{"compound": "gas-phase reaction MoCp2 + Si(OH)(OSiH3)3 → MoH(OSi(OSiH3)3)Cp2", "system": "second reactant: a molecular model of a lone silanol; surface modeled: silica", "method": "ωB97X-D3(BJ)", "product H-O distance for the bond that was broken [Å]": 2.46, "MBO of the broken H–O bond in the product": 0.00, "length of the newly formed Mo–H bond in the product [Å]": 1.66, "Mo-H Mayer BO (bond formed, product)": 0.82, "length of the newly formed Mo–O bond in the product [Å]": 2.07, "Mo-O Mayer BO (bond formed, product)": 0.58}